DFT results

crystal & symmetry & functional & result \\
\hline
MgInAlS$_{4}$ & I$\bar{4}$ & r2SCAN shifted to the HSE06 gap & ordinary-ray index of refraction at a wavelength of 589 nm 2.21; RI at 589 nm (along c) 2.22 \\
K$_{2}$Tl$_{2}$IrO$_{6}$ & C2/m & HSE06 hybrid DFT & size of the largest magnetic moment inside any iridium atomic sphere 0.57 μ_B \\